Relaxed structures from a DFT study of Ga on As's site near the interface of Al2O3 on cation-terminated In0.5Ga0.5As(001)

They can include metastable forms and reference structures, such as a clean host or a free molecule. Learned potentials proposed many of the starting structures, and made any amorphous part.

A periodic cell (Al116As95Ga57H4In56O196, charge +1, net moment 1 μB), relaxed in HSE06:
524
Lattice="11.849 11.7451 0 -11.849 11.7451 0 0.4268 0.5867 31.418" pbc="T T T"
In -5.341 5.629 0.038
In -5.351 17.401 0.005
Ga -2.761 3.143 0.104
O -3.993 10.575 0.137
O 7.864 10.577 0.133
In 0.514 11.833 0.086
In -11.362 11.861 0.067
Ga -2.782 14.873 0.06
Ga 2.667 3.327 0.239
Ga 2.673 15.048 0.248
In -0.419 6.597 0.271
In -0.443 18.357 0.275
In -5.717 11.79 0.473
In 6.14 11.792 0.469
Ga 2.932 9.146 0.833
Ga -8.941 9.165 0.838
Ga -2.889 9.257 0.841
Ga 8.966 9.266 0.847
As 4.398 4.748 1.518
As 4.395 16.478 1.535
As -1.599 16.444 1.644
As -1.585 4.714 1.669
As -4.2 13.543 1.653
As 7.653 13.54 1.667
As -4.316 7.447 1.766
As 1.556 7.458 1.823
As -10.153 13.413 1.822
As 1.699 13.401 1.84
As -4.315 19.195 1.752
As 1.544 19.209 1.822
As -1.299 10.76 1.872
As 10.555 10.766 1.878
As -7.425 10.615 2.015
As 4.433 10.61 2.01
In 0.055 3.208 3.115
In -5.915 15.006 3.068
In 0.044 14.955 3.105
In 5.936 14.997 3.086
Ga 3.112 6.075 3.197
Ga -2.822 12.098 3.221
Ga 9.032 12.093 3.233
Ga -2.956 17.802 3.248
Ga 3.103 17.824 3.198
Ga -2.95 6.066 3.265
In 6.008 8.947 3.283
In -5.848 8.953 3.285
In 0.09 9.103 3.303
In 0.086 20.852 3.313
Ga -8.837 12.087 3.402
Ga 3.019 12.071 3.409
As 1.697 4.615 4.634
As -4.209 10.525 4.627
As 7.645 10.514 4.63
As 1.682 16.363 4.63
As -1.523 1.829 4.716
As -4.315 4.609 4.703
As -1.532 7.57 4.684
As 4.351 7.58 4.738
As -7.376 13.543 4.717
As 4.476 13.529 4.727
As -1.531 13.573 4.71
As -4.321 16.353 4.695
As -1.543 19.309 4.677
As 4.344 19.333 4.741
As -10.16 10.533 4.796
As 1.691 10.52 4.797
In 0.111 6.109 6.113
Ga -2.882 9.066 6.141
Ga 8.965 9.053 6.148
In -5.807 11.983 6.126
In 0.046 12.039 6.149
In 6.051 11.966 6.13
In 0.097 17.859 6.117
In 0.05 0.299 6.163
Ga -2.911 3.208 6.199
Ga 3.048 3.206 6.171
In -5.863 6.123 6.164
In 5.986 6.115 6.168
Ga -8.814 9.073 6.243
Ga 3.038 9.056 6.241
Ga 3.036 14.946 6.158
Ga -2.922 14.953 6.193
As 1.678 1.737 7.64
As -1.501 4.674 7.623
As -4.258 7.608 7.618
As 7.585 7.597 7.628
As -1.528 10.539 7.616
As 4.442 10.533 7.641
As 10.321 10.535 7.618
As -7.417 10.56 7.648
As 7.605 13.439 7.647
As 1.67 13.472 7.626
As -1.516 16.415 7.622
As 4.388 16.409 7.63
As 4.398 4.662 7.655
As 1.662 7.566 7.655
As -4.26 13.453 7.655
As 1.648 19.331 7.651
In 0.075 3.196 9.11
Ga -2.871 6.142 9.074
Ga 3.037 6.111 9.123
In 5.993 9.042 9.126
In -5.848 9.066 9.104
In 0.051 9.056 9.081
Ga -8.806 12.018 9.112
Ga -2.878 11.992 9.107
Ga 3.045 11.995 9.079
Ga 8.973 11.976 9.117
In -5.857 14.934 9.116
In 0.064 14.931 9.096
In 5.986 14.923 9.07
Ga -2.884 17.874 9.086
Ga 3.025 17.86 9.092
In 0.053 20.822 9.1
As -4.254 4.663 10.512
As 1.667 10.513 10.532
As 1.657 4.674 10.598
As 4.413 7.545 10.606
As -1.503 7.572 10.579
As -4.243 10.521 10.576
As 7.598 10.507 10.582
As -10.209 10.564 10.573
As -1.506 13.45 10.588
As -7.458 13.49 10.611
As 4.395 13.47 10.553
As 10.348 13.451 10.587
As -4.253 16.416 10.579
As 1.656 16.411 10.564
As -1.506 19.309 10.567
As 4.405 19.31 10.55
Ga -2.887 9.029 12.019
Ga 2.987 9.009 11.998
Ga 8.959 9.003 12.011
In -5.797 12.041 12.026
In 0.117 11.979 12.039
In 6.014 12.024 12.008
Ga 3.023 14.942 12.005
Ga -2.867 14.956 12.026
Ga 8.955 14.954 11.983
In 6.018 17.848 12.019
Ga 2.991 20.766 11.954
Ga 3.014 3.223 12.067
In 0.085 6.127 12.105
In 6.015 6.105 12.12
In 11.944 12.036 12.123
In 0.089 17.863 12.072
As -7.464 10.494 13.338
As 4.371 10.497 13.369
As -1.543 4.63 13.511
As -4.23 7.547 13.508
As -1.48 10.457 13.465
As 10.318 10.454 13.467
As -4.223 13.532 13.523
As 1.66 13.52 13.498
As 7.597 13.53 13.468
As -1.475 16.362 13.549
As 4.418 16.375 13.478
As 1.671 19.358 13.541
As 1.642 1.863 13.62
As 4.384 4.631 13.601
As 1.655 7.603 13.61
As -4.19 19.299 13.577
In -5.894 9.066 14.822
In 6.02 9.158 14.843
Ga -8.797 11.945 14.771
Ga 8.916 11.944 14.823
Ga -2.756 12.035 14.845
Ga 3.06 11.981 14.811
Ga 3.05 17.825 14.93
Ga -2.865 6.086 15.025
In 5.949 14.901 15.003
In -0.043 20.71 15.023
Ga 3.039 6.118 15.072
In -0.068 8.953 15.094
In 0.098 14.934 15.098
In -5.84 14.952 15.065
Ga -2.799 17.797 15.061
In -0.07 3.233 15.176
As -4.215 10.573 16.141
As 1.569 22.419 16.23
As 1.584 10.643 16.265
As 7.438 10.738 16.314
As -7.18 13.024 16.315
As 4.56 7.626 16.387
As 4.532 13.177 16.365
As 10.279 13.21 16.427
As 4.501 19.283 16.368
As -1.425 13.295 16.519
As 7.622 16.28 16.509
As 1.78 16.408 16.497
As -4.159 16.288 16.561
As -1.469 7.341 16.679
As -1.427 19.165 16.664
Ga 2.898 20.769 17.389
Ga 8.815 9.115 17.461
Ga 2.992 9.151 17.528
In -0.058 4.883 17.575
Ga -3.064 8.996 17.552
Ga 2.361 6.111 17.744
Ga 3.099 14.616 17.658
In -5.443 6.43 17.806
In -5.356 18.244 17.778
Ga 8.87 14.541 17.923
In 0.318 0.478 17.982
In -5.369 11.924 18.04
Ga -2.907 14.566 18.004
O 1.669 7.854 18.133
In 0.476 12.17 18.079
Ga -8.432 13.681 18.182
O 1.545 19.726 18.16
In 6.156 12.132 18.322
In 0.526 17.908 18.297
O -4.536 8.182 18.425
O 7.486 8.169 18.432
O 1.605 2.085 18.579
O 1.647 13.833 18.618
H -1.979 3.743 18.747
O -3.947 13.231 18.924
O 3.356 9.989 19.024
O 8.886 10.193 19.047
O 7.893 13.297 18.955
O -7.452 15.017 19.003
O 4.351 15.093 18.963
H -2.159 15.443 19.046
O -8.995 10.002 19.065
O -3.172 10.191 19.114
O 3.424 5.991 19.399
O 3.381 17.773 19.531
Al 0.876 8.269 19.625
O -6.105 10.445 19.62
O 4.46 12.488 19.637
O -7.84 12.571 19.627
Al 1.401 20.714 19.589
O 0.715 4.57 19.692
O -0.58 9.217 19.748
Al 4.667 4.782 19.781
Al -4.68 9.345 19.769
Al 7.411 9.324 19.794
O 6.025 10.409 19.787
O 0.744 16.354 19.77
Al 4.587 16.592 19.809
O -5.757 17.575 19.756
O 6.074 17.593 19.801
O 11.683 11.789 19.939
O -0.271 21.105 19.871
O -0.179 11.664 19.977
Al 1.187 2.923 20.096
Al 10.256 10.645 20.128
Al -1.71 10.65 20.115
Al -7.848 10.863 20.114
Al 1.197 14.694 20.089
Al 4.267 10.816 20.191
O -0.024 18.701 20.459
O -0.019 7.047 20.592
Al 4.432 14.013 20.603
Al -7.422 14.024 20.712
O -0.356 2.503 20.832
O 2.24 8.311 20.799
Al -3.811 13.21 20.752
Al 8.057 13.254 20.775
O -0.339 14.211 20.817
Al 3.139 6.843 20.935
O -5.543 13.951 20.919
O 6.327 13.993 20.93
Al 3.113 18.55 21.019
O 2.304 20.066 20.954
O 2.631 2.938 21.114
Al 0.47 5.502 21.148
O 9.613 12.237 21.123
O -2.251 12.251 21.093
O 2.641 14.684 21.108
O 7.265 8.186 21.193
O -4.714 8.275 21.214
Al 0.483 17.254 21.245
Al 6.261 6.708 21.325
Al -0.794 20.081 21.332
O -2.249 21.245 21.345
Al -5.651 6.727 21.369
Al -0.951 8.402 21.414
O -7.075 15.791 21.397
O 4.786 15.79 21.396
O -2.326 9.629 21.467
O -3.242 14.835 21.5
O 8.623 14.878 21.491
Al -0.376 12.553 21.612
Al 11.455 12.592 21.631
O 2.157 5.648 21.847
O -8.646 10.635 21.774
O 3.297 10.61 21.787
O 4.591 6.925 21.884
O -4.467 11.915 21.921
Al -1.502 15.007 21.939
Al -5.035 15.418 21.937
Al 6.752 15.466 21.928
Al -1.512 3.302 21.954
O 7.404 11.994 21.973
O 2.138 17.402 22.004
O 4.564 18.677 22.004
O -0.873 4.949 22.176
O -7.482 12.893 22.199
O 4.354 12.955 22.197
O -0.865 16.644 22.222
Al 2.171 9.27 22.326
O -4.877 17.183 22.344
Al 3.071 4.125 22.431
O -10.569 12.695 22.39
O 1.294 12.651 22.382
O 6.964 17.219 22.362
O -2.023 7.421 22.469
Al -3.425 8.602 22.533
O 0.34 9.107 22.452
Al 3.101 15.831 22.455
O -1.893 19.139 22.476
Al -3.298 20.29 22.494
O 0.374 20.798 22.532
Al 2.189 21 22.462
Al 6.032 12.879 22.642
Al -5.806 12.804 22.655
Al -2.823 11.474 22.795
Al 9.018 11.533 22.827
Al -8.963 12.094 22.842
Al 2.923 12.082 22.821
O -0.953 11.446 23.008
O 10.907 11.444 23.009
O -0.799 2.358 23.269
O -0.792 14.075 23.262
O -5.277 14.425 23.371
O 6.583 14.481 23.382
Al -1.56 6.05 23.458
O 2.878 8.088 23.505
Al -1.529 17.768 23.49
O 1.619 3.798 23.589
O 8.617 9.971 23.641
O 1.648 15.484 23.623
O 2.909 19.859 23.634
O 4.168 4.788 23.685
O -3.305 9.986 23.708
O 4.188 16.511 23.711
Al 1.071 2.095 23.789
Al 3.832 6.587 23.793
Al 0.01 10.25 23.795
Al 1.081 13.793 23.784
Al 3.826 18.314 23.828
O -4.192 19.448 23.834
Al -0.004 21.979 23.811
O -4.263 7.715 23.862
O -2.955 12.904 23.938
O 1.835 10.332 23.991
O 8.898 12.936 23.979
Al -4.546 17.755 24.037
O 1.843 22.107 24.044
Al -4.555 6.009 24.058
O -2.873 5.202 24.236
O -2.872 16.936 24.24
O -0.094 6.393 24.407
O -5.614 12.195 24.401
O 6.22 12.246 24.402
O 2.832 13.012 24.364
O -9.021 13.064 24.355
O -0.062 18.094 24.442
Al -4.448 13.506 24.606
Al 7.388 13.549 24.619
Al 1.19 5.153 24.716
O 5.325 6.861 24.669
Al 1.218 16.845 24.737
O 5.294 18.566 24.761
Al -1.502 13.443 24.912
Al 10.353 13.469 24.933
Al 2.429 8.959 24.992
Al -3.664 8.957 25.13
Al 8.229 8.965 25.084
Al 2.434 20.745 25.089
O 0.282 1.491 25.241
O 2.638 5.999 25.206
O -0.797 9.582 25.208
O 0.274 13.2 25.232
Al -6.784 16.39 25.218
O -5.033 16.546 25.224
O -0.78 21.323 25.237
Al 5.066 16.416 25.257
O 6.829 16.553 25.26
O 2.656 17.692 25.259
O -5.475 9.56 25.435
O 6.408 9.583 25.376
O -2.327 19.334 25.546
O -2.361 7.594 25.56
Al -3.28 4.175 25.725
Al -0.432 7.801 25.687
Al -3.284 15.904 25.715
Al -0.411 19.522 25.698
O -1.572 3.403 25.792
Al 5.443 8.194 25.847
O -1.577 15.124 25.798
Al -6.431 8.169 25.924
Al -5.732 11.241 25.896
Al 6.127 11.255 25.872
Al -8.132 13.229 25.89
Al 3.728 13.217 25.887
O -3.975 14.282 26.047
O -7.205 14.79 25.955
O 4.651 14.788 25.973
O 1.277 8.339 26.144
O 3.756 8.766 26.113
O 7.883 14.295 26.077
O 1.277 20.072 26.199
O 3.751 20.531 26.213
O 1.064 4.349 26.293
O -2.079 12.271 26.293
O 9.797 12.277 26.3
O 1.067 16.057 26.323
O -7.237 11.845 26.551
O 4.62 11.827 26.555
O -3.225 9.727 26.704
O 8.638 9.73 26.675
Al -1.534 10.53 26.686
Al 10.331 10.53 26.698
O 4.543 5.391 26.85
Al 0.775 12.809 26.836
Al 0.767 1.079 26.85
O 4.555 17.115 26.917
Al 2.644 5.144 26.994
O -0.679 6.602 27.04
O 6.603 7.502 27.043
O 0.268 11.194 27.049
Al 2.646 16.863 27.032
Al -2.443 18.421 27.046
Al -0.39 3.703 27.096
Al -2.445 6.682 27.065
O -5.24 7.479 27.094
O 2.427 13.242 27.126
O -9.427 13.262 27.127
Al -0.397 15.42 27.105
O -0.681 18.325 27.051
O 0.285 22.948 27.061
O -4.869 12.082 27.237
O 6.989 12.084 27.221
O -3.126 16.828 27.243
O -3.098 5.074 27.266
Al -3.361 13.071 27.397
Al 8.499 13.053 27.389
Al 2.636 8.135 27.522
Al 2.626 19.861 27.59
Al -6.986 15.45 27.719
Al 4.877 15.422 27.742
O -0.266 2.107 27.875
O 1.953 6.501 27.94
O -0.268 13.818 27.876
Al -4.182 8.859 28.047
Al 7.665 8.87 28.009
O 1.945 18.219 27.984
Al 5.614 6.374 28.082
Al 5.629 18.085 28.133
O 3.12 3.855 28.186
O -0.989 9.461 28.191
O 3.127 15.567 28.217
O -0.993 21.229 28.213
O 4.201 7.61 28.331
Al 0.302 6.246 28.433
O 6.091 9.734 28.415
Al 5.445 12.133 28.361
Al -6.406 12.173 28.371
O -5.597 16.414 28.449
O -2.962 19.241 28.448
O 4.198 19.325 28.384
O -2.955 7.487 28.481
O -5.747 9.704 28.463
O -6.922 13.89 28.473
O 4.935 13.857 28.481
O 8.827 14.445 28.541
O -3.141 14.464 28.524
O 6.291 16.37 28.473
Al 0.285 17.964 28.45
O 2.009 9.547 28.634
Al 0.41 10.409 28.586
Al 0.397 22.189 28.617
O -0.056 4.535 28.681
Al -3.863 16.016 28.711
Al 8.033 15.988 28.73
O -0.071 16.252 28.695
O 1.994 21.301 28.671
Al -8.749 13.741 28.76
Al 3.105 13.712 28.763
O -2.578 12.115 28.864
O 9.259 12.092 28.85
O -8.105 11.94 29.148
O 3.741 11.917 29.147
Al 10.595 13.183 29.235
Al -1.176 13.101 29.256
Al -6.634 8.568 29.428
Al 5.217 8.588 29.388
Al -1.836 20.242 29.447
Al -1.82 8.499 29.456
O -3.354 9.548 29.502
O 8.465 9.532 29.492
O 6.182 7.131 29.721
O -0.357 7.222 29.672
Al -8.79 10.501 29.747
Al 3.053 10.481 29.741
O -0.027 11.741 29.722
O -0.389 18.949 29.677
O -0.063 23.547 29.716
O -5.669 7.106 29.765
Al -3.758 11.193 29.789
Al 8.089 11.18 29.788
O 6.533 12.043 29.843
O -5.316 12.058 29.845
O 1.738 2.165 29.914
O 1.732 13.873 29.917
Al 0.652 3.564 30.024
Al 0.653 15.28 30.03
O -3.553 16.523 30.435
O -3.533 4.758 30.454
O -0.947 2.711 30.565
O -7.657 9.39 30.57
O 4.199 9.377 30.555
O -0.951 14.417 30.552
H -7.716 15.018 30.676
H 4.142 14.981 30.698
O 1.498 4.671 31.077
O 1.502 16.38 31.085
O -1.401 8.783 31.19
O -9.692 10.792 31.226
O 2.164 10.758 31.228
O -1.407 20.544 31.178
